First-principles data

HSE06 (relaxed in HSE06) predicts that interstitial H in amorphous In-Sc oxide (In:Sc = 5:1) (Fermi level at the conduction band minimum, against ½H2) (remark: a learned potential made the glass; not checked against measurements) has a formation energy standard deviation among defect sites, charge +1 of 0.12 eV and a formation energy standard deviation across sites (charge -1, -1 state restricted to the hydride) of 0.34 eV.